CaLaNi8C2 in P6/mmm by r²SCAN → formation energy per atom -0.19 eV atom⁻¹
trigonal Cs3Bi2Cl9 in P-3m1 by r²SCAN+rVV10 → formation energy per atom -1.79 eV atom⁻¹
tetragonal YRh2In in P4/mmm by r²SCAN → formation energy per atom -0.82 eV atom⁻¹
monoclinic Pd5Zn in C2/m by r²SCAN → formation energy per atom -0.23 eV atom⁻¹
trigonal Pd7Cu2 in P-31m by r²SCAN → formation energy per atom -0.04 eV atom⁻¹
monoclinic K3Cr2HfSe6 in C2/m by r²SCAN+rVV10 → formation energy per atom -1.26 eV atom⁻¹
orthorhombic VFe14Ir in Cmmm by r²SCAN → formation energy per atom -0.09 eV atom⁻¹
trigonal BaHgNpBr6 in P312 by r²SCAN+rVV10 → formation energy per atom -1.64 eV atom⁻¹
rhombohedral ordered Sr0.5Ca0.5Po in R-3m by r²SCAN+rVV10 → formation energy per atom -1.69 eV atom⁻¹
monoclinic Yb2Pd6In13 in C2/m by r²SCAN → formation energy per atom -0.56 eV atom⁻¹
orthorhombic NiIr in Pnma by r²SCAN → formation energy per atom 0.04 eV atom⁻¹
orthorhombic Zr4Rh3Cu in Pmmm by r²SCAN → formation energy per atom -0.64 eV atom⁻¹
Mn3AlC in Pm-3m by r²SCAN → formation energy per atom -0.18 eV atom⁻¹
trigonal Na5Al(PO4)2F2 in P-3 by r²SCAN → formation energy per atom -2.72 eV atom⁻¹
orthorhombic PuTaN3 in Pnma by r²SCAN → formation energy per atom -1.44 eV atom⁻¹
Cs2PtBr2Cl2 in Pmm2 by r²SCAN+rVV10 → formation energy per atom -1.48 eV atom⁻¹